Computed values

HSE06 predicts that TlBaPbBiAsF5 in P3m1, No. 156 has a theoretical smallest valence-to-conduction band separation at the same k-point of 1.03 eV.

phonons at Γ and the response to a field (r²SCAN) predicts that OsW2Te4 in P-1, No. 2 (temperature: 600, bands: hse06, carriers: holes, doping: 19) has a total (electronic + ionic) dielectric constant passed to AMSET of 16.2 and a ħω_po of 19 meV.

r²SCAN+U predicts that K2BaCu2O3 in Amm2, No. 38 has a density ρ of 4.17 g/cm^3 and an energy relative to the most stable decomposition products of 14 meV per atom.

linear response in r²SCAN predicts that Sr2Pd in Pnma, No. 62 has an electron-phonon coupling constant of 0.24.

r2SCAN gives Ca3NdO4 in Pm-3m, No. 221 a volume per atom of 14.4 Å³/atom.

strained cells' stresses (r²SCAN+rVV10) gives LuSbTe3 in R-3m, No. 166 (temperature: 600, bands: hse06, carriers: holes, doping: 19) a longitudinal modulus used as AMSET input of 52 GPa.

r2SCAN gives LiBa2C3F in P4/mbm, No. 127 a density ρ of 4.63 g/cm^3, an energy relative to the most stable decomposition products of 13 meV per atom and a cohesive energy of 5.19 eV atom⁻¹.

r²SCAN+rVV10 gives DySi3O in R-3m, No. 166 a ΔHf of -1.44 eV atom⁻¹.

r2SCAN gives RbTcN2 in Cmce, No. 64 a compression modulus of 44 GPa.

Meep, on r²SCAN with the gap of HSE06 predicts that Bi3SnO7 in C2221, No. 20 has a WGP ER (λ = 365 nm) of 3.4 dB and a transmittance of the wire-grid polariser at a wavelength of 365 nm of 89 %.

r2SCAN gives ZnSc2O4 in Fd-3m, No. 227 a density ρ of 4.38 g/cm^3, an energy relative to the most stable decomposition products of 41 meV per atom and a cohesive energy of 6.17 eV atom⁻¹.

r2SCAN predicts that Li5Zn2Ni3In5O15 in Imm2, No. 44 has a compression modulus of 142 GPa.